First-principles data

With r²SCAN+rVV10, we obtain for the reaction Ti-O + H2 → Ti-H + H-O of one molecule with one Ti-O bond in SrTiO3 in the amorphous state (at one 1.84 Å bond picked for a low product, with the attacked Ti bonded to 5 O, and the leaving O to 1 Ti and 4 Sr at angles of 89°, 95°, 105° and 159° to the bond, in the product) (remark: a learned potential made the glass; other bonds change too; reducing the cations instead may be far more favourable; the attacked bond doesn't fully break) a Ti(attacked)–O(leaving) distance of 2.30 Å, a d(Ti–H) between the attacked atom and the attacking atom from the molecule of 1.97 Å, a H(attacking)–H(transferred) distance of 3.06 Å and a distance between the leaving O and the transferred H of 0.97 Å.